First-principles data

We ran MACE-MPA-0 (machine-learned potential) on Cu2CdSnSSe3 (Cm) (+2% [010] uniaxial strain) (remark: without LO-TO splitting) and found that its maximum zone-center phonon frequency (no LO-TO splitting) is 283 cm⁻¹.
When TlSiS3 (P-31m) (biaxial ε∥ = +0.5%, (0001) plane) is calculated with vdW-DF3-opt1 (remark: without LO-TO splitting), the maximum zone-center phonon frequency (no LO-TO splitting) is 512 cm⁻¹.